{"formula": "OH-terminated amorphous SiO2 (4.1 OH nm⁻²)", "case": "reaction O-H* + HfCpCl3 → O-Hf(C5H5)Cl2* + HCl (HfCpCl3 = trichloro(cyclopentadienyl)hafnium) at a full inhibitor layer of (dimethylamino)trimethylsilane (bound by SiMe3(NMe2) + H* → SiC3H9* + C2H7N; 2.8 per nm²), less one molecule per cell,, at a gas pressure of 10 Pa, in a 1.45 nm² simulation cell", "xc": "transition-state theory on r2SCAN+rVV10", "remark": "not checked against measurements; one patch of a glass that a learned potential made; the slab has a lower form; with estimated vibrations", "log10 of the desorption rate constant of the gaseous product in s⁻¹ at 250 °C": 12.5, "log10 of the reaction probability at 250 °C": -6.0}